DFT results

orthorhombic C$_{6}$H$_{13}$ClN$_{2}$ in Cmc2$_{1}$, orthorhombic by rVV10 (remark: without LO-TO splitting) → highest zone-center phonon 3070 cm-1